Computed values

Compound, Case, Method, Remark, Zero-point energy difference (gas − solid) [kJ mol⁻¹]
sublimation 1/2 V2(OiPr)8(s) → VC12H28O4(g), "molecular crystal, space group P-1, Z = 1 in the primitive cell", rev-vdW-DF2, this method missed its lab check on differences between like compounds, -6.0
solid In(tBu)3, "molecular crystal, space group P21/c, 4 formula units per primitive cell", rev-vdW-DF2, this method missed its lab check on differences between like compounds, -3.0
sublimation Ti2(thd)2(OiPr)6(s) → Ti2(thd)2(OiPr)6(g), "molecular crystal in P-1, 1 formula unit in the primitive cell, hypothetical structure modelled on the Hf analogue, disorder replaced by one ordered configuration", rev-vdW-DF2, this method missed its lab check on differences between like compounds, -2.3
solid Fe(C5H4Cl)2 (C5H4Cl has SMILES Clc1cc[cH-]c1), "molecular solid, C2/c, 2 f.u. per primitive cell", rev-vdW-DF2, this method missed its lab check on differences between like compounds, -3.3